Relaxed structures from a DFT study of Co at the Σ7 (321)[-111] symmetric tilt grain boundary in fcc Ir

They can include metastable forms and reference structures, such as a clean host or a free molecule. Learned potentials proposed many of the starting structures, and made any amorphous part.

A slab (1 Co and 144 Ir atoms, net moment 2.5 μB), relaxed in r2SCAN with the first 24 atoms held:
145
Lattice="8.8796 -4.1531 0 2.2199 8.3061 0 0 0 37.08" pbc="T T F"
Ir 4.966 -2.221 16.586
Ir 2.746 1.932 16.586
Ir 9.406 1.932 16.586
Ir 4.966 0.387 17.135
Ir 2.747 4.539 17.135
Ir 9.406 4.539 17.135
Ir 7.329 -0.869 17.655
Ir 5.109 3.284 17.655
Ir 2.889 7.437 17.655
Ir 0.492 1.646 18.005
Ir 7.152 1.646 18.005
Ir 4.932 5.799 18.005
Ir 6.042 -2.507 19.076
Ir 3.822 1.646 19.076
Ir 1.602 5.799 19.076
Ir 3.999 -0.869 19.426
Ir 1.779 3.284 19.426
Ir 8.438 3.284 19.426
Ir 1.636 0.387 19.946
Ir 8.297 0.386 19.946
Ir 6.076 4.539 19.946
Ir 8.296 -2.221 20.495
Ir 6.076 1.932 20.495
Ir 3.856 6.085 20.495
Co 7.302 -0.11 6.051
Ir 9.495 -1.59 6.478
Ir 7.292 2.509 6.482
Ir 5.097 6.703 6.495
Ir 2.801 1.031 6.933
Ir 9.436 1.029 6.91
Ir 7.213 5.173 6.918
Ir 5.021 -0.444 7.329
Ir 2.758 3.684 7.401
Ir 9.419 3.682 7.4
Ir 7.226 -1.959 7.815
Ir 4.993 2.223 7.836
Ir 2.799 6.368 7.843
Ir 0.531 0.703 8.286
Ir 4.963 4.866 8.3
Ir 7.184 0.744 8.41
Ir 2.759 -0.729 8.912
Ir 9.426 -0.742 8.915
Ir 7.193 3.428 8.9
Ir 5.006 -2.204 9.412
Ir 2.778 1.943 9.432
Ir 9.448 1.949 9.431
Ir 5 0.46 9.923
Ir 2.786 4.617 9.929
Ir 9.446 4.612 9.93
Ir 7.223 -1.024 10.425
Ir 5.002 3.139 10.414
Ir 2.776 7.287 10.429
Ir 4.984 5.802 10.95
Ir 0.542 1.643 10.956
Ir 7.204 1.652 10.965
Ir 2.765 0.163 11.446
Ir 9.425 0.159 11.444
Ir 7.204 4.317 11.447
Ir 4.994 -1.328 11.944
Ir 2.775 2.825 11.952
Ir 9.438 2.819 11.961
Ir 7.204 -2.83 12.491
Ir 4.985 1.328 12.493
Ir 2.765 5.476 12.495
Ir 0.555 -0.16 12.986
Ir 7.219 -0.159 12.985
Ir 4.999 3.995 12.982
Ir 9.439 -1.638 13.499
Ir 7.22 2.522 13.506
Ir 5 6.67 13.496
Ir 2.776 1.042 14.031
Ir 9.435 1.041 14.03
Ir 7.215 5.196 14.026
Ir 4.997 -0.443 14.539
Ir 2.778 3.71 14.541
Ir 9.436 3.709 14.544
Ir 7.204 -1.935 15.06
Ir 4.985 2.218 15.058
Ir 2.765 6.371 15.063
Ir 0.546 0.731 15.56
Ir 7.207 0.732 15.558
Ir 4.988 4.885 15.56
Ir 2.777 -0.742 16.057
Ir 9.436 -0.742 16.058
Ir 7.216 3.413 16.064
Ir 6.107 -0.742 21.022
Ir 3.887 3.411 21.022
Ir 10.546 3.411 21.021
Ir 3.877 0.732 21.521
Ir 1.658 4.885 21.521
Ir 8.317 4.885 21.521
Ir 1.655 2.219 22.019
Ir 8.315 2.219 22.019
Ir 6.095 6.372 22.019
Ir 1.668 -0.442 22.538
Ir 8.328 -0.442 22.538
Ir 6.108 3.711 22.538
Ir 8.327 -3.11 23.049
Ir 6.107 1.043 23.049
Ir 3.887 5.196 23.049
Ir 6.11 -1.636 23.581
Ir 3.89 2.517 23.581
Ir 10.55 2.517 23.581
Ir 3.89 -0.159 24.097
Ir 1.67 3.995 24.097
Ir 8.329 3.995 24.097
Ir 1.655 1.325 24.587
Ir 8.315 1.325 24.587
Ir 6.095 5.478 24.587
Ir 8.326 -1.328 25.129
Ir 6.106 2.825 25.129
Ir 3.886 6.978 25.129
Ir 6.096 0.162 25.635
Ir 3.876 4.315 25.635
Ir 10.536 4.315 25.635
Ir 6.096 -2.506 26.125
Ir 3.876 1.647 26.125
Ir 1.656 5.8 26.125
Ir 3.896 -1.017 26.656
Ir 1.676 3.137 26.656
Ir 8.336 3.137 26.656
Ir 1.679 0.461 27.148
Ir 8.339 0.461 27.148
Ir 6.119 4.614 27.148
Ir 8.333 -2.207 27.647
Ir 6.113 1.946 27.647
Ir 3.893 6.099 27.647
Ir 6.087 -0.736 28.175
Ir 3.867 3.417 28.175
Ir 10.527 3.417 28.175
Ir 3.857 0.702 28.779
Ir 1.637 4.855 28.779
Ir 8.297 4.855 28.779
Ir 1.679 2.21 29.237
Ir 8.339 2.21 29.237
Ir 6.119 6.363 29.237
Ir 1.66 -0.463 29.676
Ir 8.319 -0.463 29.676
Ir 6.099 3.69 29.676
Ir 8.339 -3.117 30.148
Ir 6.119 1.036 30.148
Ir 3.899 5.189 30.148
Ir 6.196 -1.605 30.585
Ir 3.976 2.548 30.585
Ir 10.636 2.548 30.585

A slab (1 Co and 143 Ir atoms, net moment 2.6 μB), relaxed in r2SCAN with the first 24 atoms held:
144
Lattice="8.8796 -4.1531 0 2.2199 8.3061 0 0 0 37.08" pbc="T T F"
Ir 4.966 -2.221 16.586
Ir 2.746 1.932 16.586
Ir 9.406 1.932 16.586
Ir 4.966 0.387 17.135
Ir 2.747 4.539 17.135
Ir 9.406 4.539 17.135
Ir 7.329 -0.869 17.655
Ir 5.109 3.284 17.655
Ir 2.889 7.437 17.655
Ir 0.492 1.646 18.005
Ir 7.152 1.646 18.005
Ir 4.932 5.799 18.005
Ir 6.042 -2.507 19.076
Ir 3.822 1.646 19.076
Ir 1.602 5.799 19.076
Ir 3.999 -0.869 19.426
Ir 1.779 3.284 19.426
Ir 8.438 3.284 19.426
Ir 1.636 0.387 19.946
Ir 8.297 0.386 19.946
Ir 6.076 4.539 19.946
Ir 8.296 -2.221 20.495
Ir 6.076 1.932 20.495
Ir 3.856 6.085 20.495
Ir 9.526 -1.605 6.496
Ir 7.306 2.548 6.496
Ir 5.086 6.701 6.496
Ir 2.789 1.036 6.933
Ir 9.449 1.036 6.933
Ir 7.229 5.189 6.933
Ir 4.989 -0.463 7.405
Ir 2.77 3.69 7.405
Ir 9.429 3.69 7.405
Ir 7.229 -1.944 7.844
Ir 5.009 2.21 7.844
Ir 2.789 6.363 7.844
Ir 0.527 0.702 8.302
Ir 7.187 0.702 8.302
Ir 4.967 4.855 8.302
Ir 2.757 -0.736 8.905
Ir 9.417 -0.736 8.905
Ir 7.197 3.417 8.905
Ir 5.003 -2.207 9.434
Ir 2.783 1.946 9.434
Ir 9.443 1.946 9.434
Ir 5.009 0.461 9.933
Ir 2.789 4.614 9.933
Ir 9.449 4.614 9.933
Ir 7.226 -1.017 10.425
Ir 5.006 3.137 10.425
Ir 2.787 7.29 10.425
Ir 0.546 1.647 10.956
Ir 7.206 1.647 10.956
Ir 4.986 5.8 10.956
Ir 2.766 0.162 11.446
Ir 9.426 0.162 11.446
Ir 7.206 4.315 11.446
Ir 4.996 -1.328 11.952
Ir 2.776 2.825 11.952
Ir 9.436 2.825 11.952
Ir 7.205 -2.829 12.494
Ir 4.985 1.325 12.494
Ir 2.765 5.478 12.494
Ir 0.56 -0.159 12.984
Ir 7.22 -0.159 12.984
Ir 5 3.995 12.984
Ir 9.44 -1.636 13.5
Ir 7.22 2.517 13.5
Ir 5 6.67 13.5
Ir 2.777 1.043 14.032
Ir 9.437 1.043 14.032
Ir 7.217 5.196 14.031
Ir 4.998 -0.442 14.543
Ir 2.778 3.711 14.543
Ir 9.438 3.711 14.543
Ir 7.205 -1.934 15.062
Ir 4.985 2.219 15.062
Ir 2.765 6.372 15.062
Ir 0.547 0.732 15.56
Ir 7.207 0.732 15.559
Ir 4.987 4.885 15.56
Ir 2.777 -0.742 16.06
Ir 9.437 -0.742 16.059
Ir 7.217 3.411 16.059
Ir 6.107 -0.743 21.023
Ir 3.886 3.411 21.021
Ir 10.547 3.411 21.022
Ir 3.876 0.732 21.522
Ir 1.658 4.885 21.522
Ir 8.317 4.886 21.52
Ir 1.654 2.218 22.02
Ir 8.314 2.219 22.017
Ir 6.094 6.372 22.019
Ir 1.669 -0.44 22.54
Ir 8.328 -0.442 22.538
Ir 6.108 3.712 22.536
Ir 6.107 1.043 23.048
Ir 8.325 -3.113 23.056
Ir 3.886 5.196 23.05
Ir 6.109 -1.636 23.58
Ir 3.889 2.517 23.579
Ir 10.548 2.516 23.582
Ir 3.889 -0.159 24.098
Ir 1.67 3.996 24.096
Ir 8.325 3.994 24.094
Ir 1.658 1.328 24.595
Ir 8.317 1.325 24.588
Ir 6.094 5.478 24.588
Ir 8.326 -1.326 25.133
Ir 6.103 2.827 25.123
Ir 3.886 6.979 25.13
Ir 6.098 0.159 25.63
Ir 3.875 4.317 25.636
Ir 10.534 4.32 25.62
Ir 6.097 -2.509 26.125
Ir 3.881 1.65 26.126
Ir 1.659 5.805 26.127
Ir 3.895 -1.019 26.658
Ir 1.675 3.131 26.657
Ir 8.332 3.138 26.657
Ir 8.346 0.468 27.142
Ir 1.676 0.46 27.153
Ir 6.122 4.613 27.151
Ir 6.099 1.94 27.635
Ir 8.337 -2.212 27.65
Ir 3.882 6.106 27.657
Ir 6.093 -0.736 28.17
Ir 3.861 3.416 28.173
Ir 10.521 3.425 28.175
Ir 3.861 0.707 28.765
Ir 1.657 4.882 28.777
Ir 8.311 4.851 28.777
Ir 8.334 2.199 29.21
Ir 6.119 6.37 29.249
Ir 1.685 2.205 29.253
Ir 1.646 -0.49 29.685
Ir 8.331 -0.435 29.668
Ir 6.116 3.679 29.675
Ir 8.356 -3.084 30.13
Ir 6.117 1.035 30.142
Ir 3.945 5.173 30.127
Co 10.621 2.562 30.538
Ir 6.212 -1.599 30.58
Ir 3.982 2.55 30.585

A slab (1 Co and 143 Ir atoms, net moment 2.6 μB), relaxed in r2SCAN with the first 24 atoms held:
144
Lattice="8.8796 -4.1531 0 2.2199 8.3061 0 0 0 37.08" pbc="T T F"
Ir 4.966 -2.221 16.586
Ir 2.746 1.932 16.586
Ir 9.406 1.932 16.586
Ir 4.966 0.387 17.135
Ir 2.747 4.539 17.135
Ir 9.406 4.539 17.135
Ir 7.329 -0.869 17.655
Ir 5.109 3.284 17.655
Ir 2.889 7.437 17.655
Ir 0.492 1.646 18.005
Ir 7.152 1.646 18.005
Ir 4.932 5.799 18.005
Ir 6.042 -2.507 19.076
Ir 3.822 1.646 19.076
Ir 1.602 5.799 19.076
Ir 3.999 -0.869 19.426
Ir 1.779 3.284 19.426
Ir 8.438 3.284 19.426
Ir 1.636 0.387 19.946
Ir 8.297 0.386 19.946
Ir 6.076 4.539 19.946
Ir 8.296 -2.221 20.495
Ir 6.076 1.932 20.495
Ir 3.856 6.085 20.495
Ir 9.525 -1.605 6.496
Ir 7.305 2.548 6.496
Ir 5.085 6.701 6.496
Ir 2.788 1.036 6.933
Ir 9.448 1.036 6.933
Ir 7.228 5.189 6.933
Ir 4.989 -0.463 7.405
Ir 2.769 3.69 7.405
Ir 9.429 3.69 7.405
Ir 7.229 -1.944 7.844
Ir 5.009 2.209 7.844
Ir 2.789 6.363 7.844
Ir 0.526 0.702 8.301
Ir 7.186 0.702 8.302
Ir 4.966 4.855 8.301
Ir 2.757 -0.736 8.905
Ir 9.417 -0.736 8.905
Ir 7.197 3.417 8.905
Ir 5.003 -2.207 9.434
Ir 2.783 1.946 9.434
Ir 9.443 1.946 9.434
Ir 5.009 0.461 9.933
Ir 2.789 4.614 9.933
Ir 9.449 4.614 9.933
Ir 7.226 -1.017 10.425
Ir 5.006 3.137 10.425
Ir 2.786 7.29 10.425
Ir 0.546 1.647 10.956
Ir 7.205 1.647 10.956
Ir 4.986 5.8 10.956
Ir 2.766 0.162 11.446
Ir 9.426 0.162 11.446
Ir 7.206 4.315 11.446
Ir 4.996 -1.328 11.952
Ir 2.776 2.825 11.952
Ir 9.435 2.825 11.952
Ir 7.204 -2.829 12.494
Ir 4.984 1.324 12.494
Ir 2.764 5.478 12.494
Ir 0.56 -0.159 12.984
Ir 7.219 -0.159 12.984
Ir 4.999 3.994 12.984
Ir 9.44 -1.636 13.499
Ir 7.219 2.517 13.5
Ir 5 6.67 13.5
Ir 2.777 1.043 14.031
Ir 9.437 1.043 14.032
Ir 7.217 5.196 14.032
Ir 4.998 -0.442 14.543
Ir 2.778 3.711 14.542
Ir 9.438 3.711 14.542
Ir 7.205 -1.934 15.062
Ir 4.985 2.219 15.062
Ir 2.765 6.372 15.062
Ir 0.547 0.732 15.559
Ir 7.207 0.732 15.56
Ir 4.987 4.885 15.56
Ir 2.777 -0.742 16.059
Ir 9.436 -0.742 16.059
Ir 7.217 3.411 16.06
Ir 6.105 -0.743 21.021
Ir 3.887 3.411 21.021
Ir 10.546 3.414 21.017
Ir 3.877 0.731 21.521
Ir 1.658 4.892 21.525
Ir 8.318 4.886 21.523
Ir 1.654 2.22 22.019
Ir 8.314 2.221 22.015
Ir 6.094 6.372 22.016
Ir 1.667 -0.439 22.537
Ir 8.331 -0.438 22.531
Ir 6.109 3.71 22.535
Ir 6.108 1.04 23.049
Ir 3.89 5.196 23.048
Ir 8.324 -3.109 23.051
Ir 6.11 -1.641 23.586
Ir 3.889 2.514 23.582
Ir 10.55 2.516 23.578
Ir 3.892 -0.162 24.097
Ir 1.669 3.99 24.1
Ir 8.331 3.997 24.096
Ir 1.647 1.325 24.592
Ir 8.316 1.324 24.586
Ir 6.088 5.472 24.584
Ir 8.328 -1.331 25.134
Ir 6.108 2.824 25.125
Ir 3.885 6.981 25.128
Ir 6.108 0.154 25.636
Ir 3.877 4.316 25.63
Ir 10.539 4.322 25.635
Ir 6.11 -2.51 26.139
Ir 3.875 1.643 26.124
Ir 1.656 5.797 26.12
Ir 3.901 -1.019 26.65
Ir 8.344 3.147 26.647
Ir 1.66 3.127 26.659
Ir 1.668 0.472 27.143
Ir 8.344 0.454 27.146
Ir 6.12 4.615 27.144
Co 8.329 -2.206 27.627
Ir 6.117 1.944 27.644
Ir 3.895 6.098 27.637
Ir 6.106 -0.745 28.165
Ir 3.867 3.414 28.163
Ir 10.53 3.437 28.161
Ir 3.854 0.7 28.769
Ir 1.636 4.849 28.766
Ir 8.305 4.861 28.767
Ir 1.661 2.213 29.23
Ir 8.341 2.211 29.227
Ir 6.117 6.365 29.225
Ir 8.334 -0.497 29.634
Ir 1.649 -0.458 29.657
Ir 6.114 3.692 29.668
Ir 8.344 -3.101 30.078
Ir 6.12 1.028 30.138
Ir 3.902 5.188 30.134
Ir 6.199 -1.592 30.567
Ir 4 2.548 30.564
Ir 10.631 2.536 30.567
